| Formula | Space group | System | Method | Result | experimental value |
|---|---|---|---|---|---|
| CdHgS2 | P3m1 | -3.6% biaxial strain in the (10-10) plane, other dimensions held | DFT-PBEsol | average nearest-neighbor distance ⟨d_NN⟩ 2.473 angstrom; minimum first-shell coordination distance d_min of S 2.467 angstrom; longest S–X distance (X = first-shell neighbor) 2.496 angstrom | - |
| wurtzite CdS | P63mc | - | LAK | calculated min. direct gap 1.813 eV | band gap = 2.45 eV (298 K) |